First-principles data

Formula & Symmetry & Case & Functional & Result \\
\hline
TaN & P-62m & V migration by the interstitial mechanism & r2SCAN meta-GGA & Bader charge of V in the lowest-energy configuration 0.84 e; m_V, lowest-energy state 0 Bohr magnetons; ground-state relaxation volume 13.1 Å³; shortest V-N distance in the lowest-energy state 2.20 Å; shortest V-Ta distance in the lowest-energy state 2.28 Å \\
Ti2AlN & P63/mmc & V on Al's site & r2SCAN meta-GGA & q$_{Bader}$(V) -0.40 e; V site moment, m(V) 1.87 Bohr magnetons; relaxation volume ΔV$_{rel}$ 0.3 Å³; shortest vanadium-titanium distance 2.82 Å; shortest vanadium-aluminum distance 2.93 Å \\